First-principles data

ScHfTaO₆ (space group P3̄1c), -2.25% (0001) biaxial strain by r²SCAN → energy relative to the unstrained cell 16.43 meV/atom, mean in-plane stress, positive in tension -9.608 GPa
BaSrHfS₄ (space group Cmmm), +1% (001) biaxial strain by GGA-PBEsol → energy relative to the unstrained cell 1.688 meV/atom, mean in-plane stress, positive in tension 1.030 GPa